First-principles data

| Formula | Symmetry | Case | Functional | Remark | Result |
|---|---|---|---|---|---|
| Cs2NaTiBr6 | - | film, in (110) orientation,, thickness ≈ 8 Å, Cl substituted for the outermost Br | DFT (r2SCAN) | - | VBM depth below vacuum 4.71 eV |
| In3Ga3P5As | P3m1 | neutral P vacancy (site 4 of 5), 36-atom cell | DFT (LDA) | doubtful: the moment doesn't fit the electron count, so bands are partly filled on this k-mesh | calculated max. energy gap near EF 0.249 eV; calculated highest occupied to lowest unoccupied eigenvalue gap 0.000 eV |
| W2P3(001) surface | C2/m, monoclinic | 7.6 Å thick film | hybrid DFT (HSE06) | - | calculated electronic band gap 0.00 eV |
| ordered CsYS1.5Te0.5 | P3m1, trigonal | Cs_i×, 32 atoms per supercell | DFT-PBEsol | - | calculated max. energy gap near EF 0.937 eV; calculated highest occupied to lowest unoccupied eigenvalue gap 0.000 eV |
| ZrCrB(001) surface | P4/nmm, tetragonal | 13.4 Å thick film | DFT (r2SCAN) | - | density of states N(E) averaged over approximately EF ± 0.2 eV 0.614 states/eV per atom |
| Au8CuSn2 | Immm | neutral Cu-on-Au antisite (12-fold site), 33-atom cell, from the pure elements | rev-vdW-DF2 | doubtful: it includes the strain energy of another functional's geometry | energy of formation -0.14 eV |
| Nb2AlC MAX phase | - | Au_Al, 1 in every 8 substituted | rev-vdW-DF2 | - | density of states N(E) averaged over approximately EF ± 0.4 eV 0.416 states/eV per atom |
| pyrochlore indium disilicate | - | Fe_In, 1 in every 8 substituted | r2SCAN+rVV10 | - | substitution energy 0.88 eV |